First-principles data

With DFT (r2SCAN), we obtain for Ta3Ni4IrPt2 (Pmmn) a formation energy of -0.48 eV/atom.
With DFT (r2SCAN), we obtain for F4Li2Ni (Imma, #74) a maximum local magnetic moment of 1.71 μ_B, a magnetisation μ0M of 0.00 T and an E(lowest non-FM order) − E(FM) of -1 meV per magnetic atom.